DFT results

WFeB in Pnma, isolated Cr solute atom
functional: DFT-r2SCAN
remark: it replaces Fe; with a chemical potential of 0.0 eV for the replaced atom
enthalpy of solution from the pure element: 0.14 eV

MnFe6Ga6 in Immm, isolated Cu solute atom
functional: DFT-r2SCAN
remark: it replaces Fe; with a chemical potential of -0.17 eV for the replaced atom
enthalpy of solution from the pure element: 0.38 eV